Computed values

Calculations on MgGeTe₂ in P3m1 with r2SCANh yield a V/N of 31.0 Å3/atom.
With r2SCAN+U, we obtain for K5CaCu5O6 in C2/m a K0 of 43 GPa.
Calculations on CuPdAl₂O₄ in R3̄m with DFT (r2SCAN) yield a G-modulus of 94 GPa and a modulus of elasticity of 244 GPa.
With DFT (r2SCAN), we obtain for the (021) surface of Zr₂RhIrGeTe in Pmm2 (remark: may be polar) a surface energy of 1.71 J/m2.
Calculations on rhombohedral LaGaO3 in R-3c with r2SCANh yield a magnetic moment per atom of 0.00 μB per atom.
With DFT (r2SCAN), we obtain for Ir2Pt6BeSi3 in R3m a theoretical electronic band gap of 0.00 eV.
Calculations on TlAlGe₂O₆ in I4₁/a with DFT (r2SCAN) yield a V/N of 16.2 Å3/atom.
With DFT (r2SCAN), we obtain for V₂CrMnSi in Cm a phonon MFP at 50% of cumulative κL at room temperature from the Boltzmann transport equation with r2SCAN of 41.3 nm and a 4ph scattering rate Γ_4ph normalised by the total rate for heat-carrying modes at room temperature (BTE with r2SCAN force constants) of 7.0 %.
Calculations on Cu₄AlS₅ in I4̄ with DFT (r2SCAN) yield a K0 of 89 GPa.
With r2SCAN+rVV10 with independent particles and HSE06's gap, at long wavelengths, we obtain for CdGeTe₂ in Pnma a long-wavelength birefringence in the independent-particle approximation of 0.481 and a long-wavelength refractive index (IPA) of 3.34.
Calculations on ZnSi₂PN₅ in P2₁ with DFT (r2SCAN) yield a r2SCAN-BTE phonon thermal conductivity at room temperature, maximised over all directions of 42.33 W/(m·K).
With DFT (r2SCAN), we obtain for the (01-15) surface of MgWMo2N6 in R3m (remark: may be polar) a surface energy of 2.90 J/m2.